First-principles data

Q: What does DFT (r2SCAN) give for a defect pair of Na substituting for Zn and S substituting for O (Na_{Zn}–S_{O}) in wurtzite zinc(II) oxide (charge +1, atom: O with 1 S at 1.73 Å, 2 Zn at 2.06 to 2.08 Å and 1 Na at 2.19 Å, 1.6 Å from the defect)?
A: The ground-state q_Bader(O) is -1.15 e and the defect-induced change in the Bader charge on oxygen is 0.12 e.

Task: estimate the DFT (PBEsol) result for bismuth as a solute on the (111) face of copper (Cu) (Fm-3m, #225) (unreconstructed, with the A step (close-packed, with a square microfacet), on the vicinal (557) surface with terraces 12.4 Å wide, one Bi per 7.6 Å of step, relative to Bi in place of a top-layer Cu atom in the terrace's middle) (remark: not checked against measurements).
Answer: substitutional site energy at a step-edge Cu position -0.47 eV, site energy E_site of an impurity substituting for an outermost-layer Cu atom at the bottom of the step 0.52 eV, relative energy of the step-bound adatom configuration (additional Cu atom taken at the bulk energy per atom) -0.35 eV and E_site (solute adatom on the terrace, μ_Cu = E_bulk per atom) 0.41 eV

Task: estimate the rev-vdW-DF2 result for the band of the Si-O stretch of OH bonded to Ga and Si (one mode per cell) at the reacting site after the step O-H* + GaMe3 → O-GaMe2* + CH4 on α-cristobalite SiO2(101) slab bearing 4.9 single silanols (≡Si-OH) per square nanometer of surface (1.6 nm² cell) (remark: such values missed their lab check in r2SCAN+rVV10; the product may have lower forms).
Answer: harm. freq. 833 cm⁻¹

Task: estimate the HSE06-D3(BJ)//r²SCAN+rVV10 with a ωB97M-V cluster correction result for the etch step (*C)3CH + F(g) → (*C)3C• + HF(g) (F• taking H) on fully hydrogen-covered diamond(111), a single H on each outermost C (0.88 nm² cell) (remark: r2SCAN+rVV10 missed its lab check on barriers; no saddle was found; semilocal DFT tends to lower or remove radicals' barriers).
Answer: maximum energy climb along the path through desorption, from any state to a later one 0.38 eV

Task: estimate the r²SCAN ΔSCF on r²SCAN+rVV10 geometries result for a Br atom (in Br2HOSn; bonded to Sn; one of 2 alike) of the adsorbed product of the step O-SnBr3* + H2O → O-SnBr2(OH)* + HBr (earlier: SnBr4 binds at O-H and loses Br as HBr) on amorphous InGaZnO4 surface at a coverage of 6.9 OH per nm² (coverage 0.86 per nm²) (remark: its lab check passed, but had no case like this; one small patch, and a learned potential made the glass; the surface is metastable, as it has a lower form; the product may have lower forms).
Answer: binding energy Eb of the bromine 3d5/2 level with respect to the vacuum level of the surface without adsorbates (calibrated to one measured line) 73.78 eV

Q: What does r²SCAN molecular dynamics give for a recoiling Sb atom in Sb2Te3 (tetradymite structure, bonded to 6 Te, 140-atom cell at 0 K, at r2SCAN+rVV10's lattice, kicked along [-0.84 1 -0.16 -0.28], 14° from pointing at a bonded neighbour, on a line that passes 0.8 Å from the Te atom 3.1 Å ahead, one trajectory after a recoil of 10.9 eV)?
A: The recoil atom kinetic energy after 863.25 fs is 0.05 eV.

Q: What does DFT (r2SCAN) give for AlN (hexagonal, P63mc) with 2.78% Tl occupancy on the Al site (1.3×10²¹ cm⁻³) (periodic array of neutral dopants, at the undoped r2SCAN lattice) (remark: not checked against measurements)?
A: The ⟨Δa/a⟩ expected on full cell relaxation is 0.522 %, the lattice strain Δc/c₀ at zero stress is 0.659 %, the lattice strain perpendicular to the c axis upon cell relaxation is 0.454 %, the lattice strain Δa/a0 normalised by the number of dopant atoms per unit volume is 3.91 Å³ and the computed ΔEg from dopant-induced strain only is -0.133 eV.

Task: estimate the RPBE ΔSCF on r²SCAN+rVV10 geometries result for a surface Ni atom (bonded to 4 Si, and to S of the adsorbate; 0.3 Å above the adsorbate-free surface's top heavy atom) beside intact adsorbed BuSH on clean (010)-oriented NiSi surface (Pnma convention, b shorter than a and c) (coverage 0.89 per nm²) (remark: its lab check passed, but had no case like this; the thin slab distorts; the surface is metastable, as it has a lower form; at best metastable, as a reacted form is lower).
Answer: Ni 2p3/2 binding energy shift relative to the substrate peak -0.63 eV

Q: What does r²SCAN+rVV10 give for an anatase TiO2 supercell of 16 formula units with 1 Er substituting for Ti and 1 F for O (lowest arrangement found, stress-free, space group Pm) (remark: not checked against measurements)?
A: The ECoN(Er) is 5.8, the greatest distance of any Er atom from its ideal site is 0.01 Å, the greatest distance of any O atom from its ideal site is 0.35 Å and the greatest distance of any F atom from its ideal site is 0.56 Å.

Q: What does DFT (r2SCAN) give for a defect pair of Al substituting for Si and F substituting for C (Al_{Si}–F_{C}) in 4H-silicon carbide (4H polytype, charge 0, on the C site with 4 Si at 1.89 Å and the Si site with 4 C at 1.89 to 1.90 Å) (remark: such values missed their lab check)?
A: The average change in carbon 1s binding energy from its perfect-crystal value for 2 atoms 2.2 Å from the defect center (initial-state approximation) is -0.67 eV, the initial-state chemical shift of the silicon 2p binding energy for one atom 2.5 Å from the centre of the defect, referenced to the perfect lattice is 0.98 eV, the initial-state chemical shift of the carbon 1s binding energy for one atom 2.6 Å from the centre of the defect, referenced to the perfect lattice is -0.35 eV, the average change in silicon 2p binding energy from its perfect-crystal value for 2 atoms 2.8 Å from the defect center (initial-state approximation) is 0.08 eV, the average change in silicon 2p binding energy from its perfect-crystal value for 2 atoms 2.9 Å from the defect center (initial-state approximation) is -0.04 eV and the average change in carbon 1s binding energy from its perfect-crystal value for 2 atoms 3.1 Å from the defect center (initial-state approximation) is 0.00 eV.

Q: What does r²SCAN-D4//ωB97X-D3(BJ) give for the product complex (PC) for the ligand exchange RuF5(g) + TiCl4(g) → RuClF4(g) + TiCl3F(g) (quartet) (remark: not checked against measurements)?
A: The enthalpy relative to the separated reactants at 298 K is -187.3 kJ mol⁻¹.

Task: estimate the PBEsol on HSE06 geometries result for a defect pair of Ge substituting for Zr and N substituting for O (Ge_{Zr}–N_{O}) in monoclinic zirconium dioxide (charge 0, spin 1/2, on the O site with 3 Zr at a mean 2.09 Å, about C1 symmetry, nucleus: O with 1 Ge at 1.86 Å and 2 Zr at 2.07 to 2.18 Å, 2.73 Å from the atom with the most spin) (remark: this charge is never the stable one).
Answer: a_iso(¹⁷O) -4.86 MHz, anisotropic ¹⁷O hyperfine coupling constant b (A∥ = a + 2b) -4.26 MHz, oxygen-17 quadrupole coupling constant (QCC) -3.66 MHz and integrated spin magnetization in the atom's Voronoi volume 0.024 electrons

Q: What does rev-vdW-DF2 with spin-orbit coupling give for a bilayer of GaSe-type GaInS2 (S-Ga-In-S from the bottom) on GaSe in AbbA CaaC stacking (sites lettered from the bottom, anions in capitals, strained to a common lattice) (remark: not checked against measurements)?
A: The valence band edge Ev relative to the upper vacuum level (at fractional position 0.14 along the line from Γ to K) is -6.150 eV, the layer-resolved VBM weight (layer 1, numbered bottom to top) is 70 %, the layer-resolved VBM weight (layer 2, numbered bottom to top) is 30 %, the Γ-point CB edge position vs. top vacuum level is -4.942 eV, the CBM weight on layer 1 from the bottom is 16 % and the CBM weight on layer 2 from the bottom is 84 %.

Q: What does DD-PBE0 on HSE06 geometries give for a defect pair of Mg substituting for Hf and Y substituting for Hf (Mg_{Hf}–Y_{Hf}) in monoclinic hafnia (charge 0, spin 1/2, about C1 symmetry)?
A: The total spin-up minus spin-down population of the Hf atoms is -0.01 electrons, the total spin-up minus spin-down population of the Mg atoms is 0.00 electrons, the total spin-up minus spin-down population of the O atoms is 1.01 electrons and the total spin-up minus spin-down population of the Y atoms is 0.00 electrons.

Q: What does HSE06 at r²SCAN's lattice give for P substituting for S (P_{S}) in zinc-blende ZnS (charge +3, C1 symmetry) (remark: the defect has a further local mode, which wasn't calculated; the cell may be too small)?
A: The average distance between the defect P and its 2 neighbouring S atoms in a supercell of 64 lattice sites sampled at a single k-point is 2.160 Å.

Q: What does DFT (r2SCAN) give for an O atom (bonded to 2 In, 1 Ga and 1 Zn; 3.29 Å from the defect) at interstitial H (charge -1; as a hydroxyl; nearest metals Ga at 2.4 Å, Ga at 2.5 Å, Ga at 2.6 Å, Ga at 3.0 Å and In at 3.1 Å) in amorphous In-Ga-Zn oxide (In:Ga:Zn = 1:4:1) (remark: such values missed their lab check; a learned potential made the glass; metals trap two of the electrons, and in HSE06 such forms are almost never as stable as charge +1; the sign means little, as η is near 1)?
A: The oxygen-17 quadrupolar coupling C_Q is -1.91 MHz and the ηQ is 0.93.